Calculated properties

According to r2SCAN+rVV10, KNbS2 in R-3m has a calculated E_gap of 0.97 eV.
At the r2SCAN+U level, inverse spinel Fe2NiO4 in Imma shows a heat of formation of -1.60 eV per atom. In the lab, Fe2NiO4 (trevorite, Fd-3m) shows a formation enthalpy of -258.1 kcal/mol, or -1.599 eV/atom.
At the DFT (r2SCAN) level, orthorhombic Co7Hf2 in Fmmm shows a theoretical density of 11.05 g cm⁻³, a cohesive energy per atom of 5.29 eV per atom and a N(EF) of 0.92 per eV per atom.
At the r2SCAN+U level, monoclinic LuO6Sr2W in C2/m shows a net magnetic moment μ of 0.00 Bohr magnetons per atom.
According to the free ion's multiplets, hexagonal EuSiZn in P63/mmc has a 300 K effective moment of the f-block ion in the free-ion limit of 7.9 μB.
At the r2SCAN+rVV10 level, orthorhombic BaCaPb in Pnma shows an average volume per atom of 38.2 Å³ per atom.
According to r2SCAN+rVV10, orthorhombic KNaP3 in Fmmm has an average volume per atom of 24.0 Å³ per atom.
According to DFT-PBE, tetragonal Cu2La5O10 in I4/mmm has a largest site-resolved magnetic moment of 0.20 μB, a magnetisation μ0M of 0.04 T, an abs((N_↑ − N_↓)/(N_↑ + N_↓)) at EF of 71 % and an energy by which FM order is favored over the best competing order of 4 meV per magnetic atom.
At the DFT (r2SCAN) level, Rb2BiBS4 in P21/m shows an average volume per atom of 28.6 Å³ per atom.
According to DFT-PBE, ScFe2Ge2 in Pbcm has a largest site-resolved magnetic moment of 1.96 μB, a magnetisation μ0M of 0.00 T and an energy by which FM order is favored over the best competing order of -51 meV per magnetic atom.
According to DFT (r2SCAN), rhombohedral Al3PdRh3 in R-3 has a heat of formation of -0.97 eV per atom.
According to DFT (r2SCAN), AlMoO4 in C2/m has a theoretical density of 5.26 g cm⁻³, a signed distance to the hull of all other phases (positive above) of 1 meV per atom and a cohesive energy per atom of 6.04 eV per atom.